Simulation summary

| Formula | Space group | System | Functional | Result |
|---|---|---|---|---|
| PtAs | P-3m1, trigonal | - | rMS-RPBEl | formation energy per atom -0.4 eV atom⁻¹ |
| CuAuIrTi | Pmmm, orthorhombic | in the unit cell of TiIrRhCu | DFT (r2SCAN) | λ<sub>e</sub>-ph 0.338; electronic mean free path at T = 300 K 5.944 nm |
| RhTi<sub>2</sub> | I4/mmm, tetragonal | -3% [001] uniaxial strain | DFT (r2SCAN) | density of states within about 0.2 eV of the Fermi energy 0.464 states/eV per atom; average Fermi velocity 4.072 10⁵ m/s; strain energy 8.616 meV/atom; σ<sub>uniaxial</sub> (tensile > 0) -6.093 GPa |
| Rb2BaCd2O4 | C2/m | - | MS1 | theoretical VBM–CBM gap 1.8 eV |